Within r2SCAN+rVV10, the etch step *Ga + *AsH2 + HCl(g) → *Ga-Cl + AsH3(g) (HCl turning AsH2 into AsH3, with its Cl going to Ga; once the site has reacted with 2 HCl) on clean In0.5Ga0.5As(110) (cell area 1.46 nm²) (remark: the alloy is an ordered stand-in) is found to have a Ga-Cl distance at the transition state (a bond that the reaction forms) of 2.38 Å, a As-H distance at the transition state (a bond that the reaction forms) of 1.71 Å, a scissile Cl–H bond length in the transition structure of 1.69 angstrom, a scissile As–Ga bond length in the transition structure of 3.07 angstrom, a scissile As–In bond length in the transition structure of 2.82 angstrom and a TS imag. freq. (lower limit) of 226 cm^-1.